scalar-relativistic LDA run on an isolated pair of neutral F and Cl atoms, lowest electronic state found, spin-unrestricted (remark: unlike r2SCAN's) finished: difference between the numbers of majority- and minority-spin electrons at 0.2 Å = 0.00, difference between the numbers of majority- and minority-spin electrons at 0.25 Å = 0.00, difference between the numbers of majority- and minority-spin electrons at 0.35 Å = 0.00
scalar-relativistic LDA run on isolated neutral C–Mn diatomic system, lowest electronic state found, spin-unrestricted (remark: unlike r2SCAN's) finished: difference between the numbers of majority- and minority-spin electrons at 0.7 Å = 1, difference between the numbers of majority- and minority-spin electrons at 0.9 Å = 1